- reaction N2H4* → 2 NH2* on Mo(321) precovered with 1.2 PhEt per nm², 1.67 nm² cell, PhEt: ethylbenzene: harmonic transition-state theory on rev-vdW-DF2 (remark: this method missed its lab check on clean surfaces' barriers; any barrier to entering the layer is left out) log₁₀ of the reaction probability per gas-surface collision at 300 °C, without blocking by the layer 0.0
- decomposition of surface-bound IrH(PF3)4 to surface-bound Ir(PF3)4 and H on Ir(111) with 1.9 coadsorbed PF3 per nm², slab area 1.61 × 10⁻¹⁴ cm² per cell: harmonic transition-state theory on RPBE//rev-vdW-DF2 (remark: any barrier to entering the layer is left out; no saddle, as the path falls straight to the products; may be too fast, as any rise to the separated fragments isn't counted; further bonds break past the saddle) log₁₀ of the reaction probability per gas-surface collision at 300 °C, without blocking by the layer -22.3
- reaction HCOOH* → HCO* + OH* on Ru(10-15) precovered with 1.2 dmbd per nm², 1.69 nm² cell, dmbd: 2,3-dimethylbutadiene: harmonic transition-state theory on RPBE//rev-vdW-DF2 (remark: any barrier to entering the layer is left out) log₁₀ of the reaction probability per gas-surface collision at 300 °C, without blocking by the layer -3.1
- HCOOH(ads) → COOH(ads) + H(ads) on Rh(211) with 1.7 nm⁻² of preadsorbed hexafluoroacetylacetonate, 1.78 nm² cell, hfac: hexafluoroacetylacetonate: harmonic transition-state theory on rev-vdW-DF2 (remark: this method missed its lab check on clean surfaces' barriers; the layer has a lower arrangement that the search missed; the search may have missed a lower arrangement of the layer; any barrier to entering the layer is left out; the saddle is mainly another motion than the bond's breaking) log₁₀ of the reaction probability per gas-surface collision at 300 °C, without blocking by the layer 0.0